Calculated properties

Q: What does HSE give for interstitial Cr in Al7BN8 (Cm) (an ordered alloy) (remark: a lower state may be missing; less sure for a partly filled d or f shell; the host's gap may be too narrow; this method missed its lab check)?
A: The (+/3+) charge transition level above the VBM is 2.10 eV, the (+/3+) charge transition level below the CBM is 2.94 eV, the (0/+) charge transition level above the VBM is 3.22 eV, the (0/+) charge transition level below the CBM is 1.83 eV, the (-/0) charge transition level above the VBM is 3.59 eV and the (-/0) charge transition level below the CBM is 1.46 eV.

Task: estimate the ωB97M-V/SMD//B3LYP-D4 result for the first intermediate in the aqueous cleavage of the Ge-Si bond of GeH3-SiH3 (a cluster model of SiGe) by F⁻ with NH4⁺ (3 further explicit waters, etchant at 1 mol/L, its parts already together, direct path with no adduct; at this point: with the bond broken and a new group on the center).
Answer: Ge-Si Wiberg bond order (bond to the leaving group) 0.06, central Ge atomic charge (IAO) 0.83 e, IAO atomic charge on the departing Si atom -0.24 e and Ge-F WBO (newly formed bond) 0.52

Q: What does r2SCAN ΔSCF on r2SCAN+rVV10 geometries give for a Si atom (bonded to 2 N and 2 C) of intact adsorbed SiMe2(NMe2)2 on clean (110) surface of In0.5Ga0.5As (at a coverage of 0.69/nm²) (remark: not checked against measurements; the alloy is an ordered stand-in)?
A: The Si 2p3/2 CLS w.r.t. Si coordinated to 2 N and 2 C in the free Me2Si(NMe2)2 molecule is 0.27 eV, the initial-state part of the Si 2p3/2 shift (relative to Si bonded to 2 N and 2 C in gaseous SiMe2(NMe2)2) is 1.54 eV and the final-state (screening) part of the Si 2p3/2 shift (relative to Si bonded to 2 N and 2 C in gaseous SiMe2(NMe2)2) is -1.27 eV.

Q: What does r2SCAN+rVV10 give for the band of the Si-O stretch of O bonded to Mg and Si (the lower in wavenumber of 2 such; one mode per cell) at the reacting site before the step Mg-O-H* + Hf(NMe2)4 → Mg-O-Hf(NMe2)3* + HNMe2 (earlier: MgCp2 binds at O-H and loses Cp as CpH, then H2O replaces the grafted group's Cp with OH, releasing CpH) on α-cristobalite SiO2(101) surface with 4.9 single silanol groups per nm² (1.6 nm² surface cell) (remark: other bonds also changed, which the equation doesn't show)?
A: The average length of the bonds undergoing the stretching vibration is 1.581 Å, the longitudinal Cartesian force constant between the bonded atoms is 34.5 eV/Å² and the contribution of the assigned motion to the band is 78 %.

Q: What does rev-vdW-DF2 give for the SiCl3OCH(CH2N(CH3)2)(CH3)* → SiCl2OCH(CH2N(CH3)2)(CH3)* + Cl* step on NiSi(010) (Ni/Si termination, axes b < a < c) (remark: the surface itself rearranges; it probably has a faster way to split; DFT didn't follow the whole path)?
A: The d_TS(Si-Cl), breaking bond is 2.18 Å, the magnitude of the imaginary vibrational wavenumber at the saddle point, slab kept rigid is 93 cm⁻¹, the net Bader charge of the adsorbate at the transition state is -0.33 e and the zero-point energy correction to the forward activation energy is -0.02 eV.

Task: estimate the r2SCAN on HSE06 geometries result for In_Si–Ni_i in Si (charge 0, spin 1/2, about Cs symmetry, nucleus: Si with 4 Si at 2.33 to 2.45 Å and 1 Ni at 2.37 Å, 2.37 Å from the atom with the most spin, mean of 2 alike).
Answer: Voronoi atomic spin population ρ 0.003 electrons

Task: estimate the transition-state theory on ωB97M-V//r2SCAN+rVV10 result for the reaction O-H* + WF6 → O-WF5* + HF (first ligand exchange) on hydroxylated monoclinic HfO2(-111), with 2.3 terminal OH and 2.3 bridging OH per nm² (1.31 nm² cell) (remark: r2SCAN+rVV10 missed its lab check on barriers; other bonds change too).
Answer: log10 of the rate coefficient in s⁻¹ for crossing the barrier out of the adsorbed state at 100 °C -1.3, log10 of the rate coefficient in s⁻¹ for crossing the barrier out of the adsorbed state at 200 °C 1.8, log10 of the rate coefficient in s⁻¹ for crossing the barrier out of the adsorbed state at 300 °C 3.9 and log10 of the rate coefficient in s⁻¹ for crossing the barrier out of the adsorbed state at 400 °C 5.3

Task: estimate the r²SCAN result for a near-interface O vacancy with 2 N substituted for 2 O beside it, for amorphous Al2O3 on amorphous InGaZnO4 (0.2 angstroms inside the InGaZnO4 (amorphous) from interface 1) (remark: one site in one model; shallow levels aren't counted; involves a charge at which two N have bonded as N2 or its anion; the defect moves or rebonds away from this site; includes a wider rearrangement of the stack; its depth differs with its charge).
Answer: stable defect charge at E_F − E_V = 0, with E_V that of a-InGaZnO4 6 e and equilibrium charge state at E_F = E_C in a-InGaZnO4 3 e

Task: estimate the r²SCAN result for a single H atom inserted into amorphous Ta50C25N25 (in one cell, at the most stable site, with nearby atoms Ta 1.95, Ta 1.96, C 2.51 Å away) (remark: a learned potential made the glass).
Answer: H Bader charge -0.56 e, estimated partial volume per H atom 1.1 Å3 and maximum atomic displacement in the host (occurring for Ta) 0.05 Å

Q: What does transition-state theory on RPBE//r2SCAN+rVV10 give for the reaction GaCH3* → Ga* + CH3* (decomposition of an adsorbed fragment; the group's CH3 moves to a surface Ge atom that is three or more bonds from its site) bridging neighbouring atoms of two dimers in one row (Ge and Ge) on clean Ge(001)-(2×1) apart from the reaction site (2.56 nm² supercell) (remark: r2SCAN+rVV10 missed its lab check on barriers)?
A: The log10 of k in 1/s for the activated step at a temperature of 300 °C is 5.7, the log10 of k in 1/s for the activated step at a temperature of 400 °C is 6.7 and the log10 of k in 1/s for the activated step at a temperature of 500 °C is 7.5.

Q: What does PBEsol on HSE06 geometries give for an O vacancy (charge +2; 1.8 Å into the amorphous HfO2 from the interface; nearest its centre are O at 1.8 Å, Hf at 2.2 Å and O at 2.4 Å) in a stack of a-HfO2/a-InGaZnO4 stack (remark: atoms' shifts narrowly missed their lab check; one small model of the interface)?
A: The defect-induced O 1s core-level binding-energy shift without final-state effects, for an individual atom 3.3 Å from the defect centre is 0.30 eV, the defect-induced O 1s core-level binding-energy shift without final-state effects, for an individual atom 3.4 Å from the defect centre is 0.33 eV, the defect-induced O 1s core-level binding-energy shift without final-state effects, for an individual atom 3.5 Å from the defect centre is 0.45 eV, the defect-induced Hf 4f core-level binding-energy shift without final-state effects, for an individual atom 3.6 Å from the defect centre is 0.65 eV and the defect-induced Hf 4f core-level binding-energy shift without final-state effects, for an individual atom 3.7 Å from the defect centre is 0.32 eV.

Task: estimate the rev-vdW-DF2 result for CoCp2 adsorbed on Co/Si-terminated CoSi(100) precovered with 5.1 CH3 per nm² (supercell area of 1.56 nm²).
Answer: net QTAIM charge on the adsorbate 0.29 e, Δφ on adsorption -0.74 eV and highest harmonic vibrational frequency of the adsorbate 3154 cm⁻¹